r2SCAN+rVV10 run on TaTc (space group Pm-3m), (100) surface finished: WF = 3.2 eV
r2SCAN+rVV10 run on Ti3As2S6 (space group R-3m), (0001) surface, another cut finished: WF = 6.0 eV
r²SCAN run on LaNiZn4 (space group P-6m2), (11-20) surface, no spin finished: WF = 3.8 eV
GGA-PBE run on Ba1 In1 Ir1 (001) (space group P4/nmm) finished: WF = 2.2 eV
GGA-PBE run on antifluorite diiridium phosphide (210) finished: WF = 5.3 eV
GGA-PBE run on Th5Ge2S3 (space group I4/mmm), (001) surface finished: WF = 2.3 eV
r²SCAN run on H1 Li1 Pd1 (100) (space group P4/mmm) finished: WF = 3.0 eV
r2SCAN+rVV10 run on Pt2 Sr1 Th1 (001) (space group Pmmn) finished: WF = 2.5 eV